Computed values

| formula | system | theory | remark | ΔE_elec of adduct IM4 relative to the isolated reactants [kJ/mol] |
|---|---|---|---|---|
| the aqueous cleavage of the Si-N bond of Si(NHSiH3)(OH)2-NHSiH3 (a cluster model of silicon nitride) by acid hydrolysis with H3O⁺ | 3 further explicit waters, etchant at 1 mol/L, associative path | ωB97M-V/SMD//B3LYP-D4 | this method missed its lab check | -93.5 |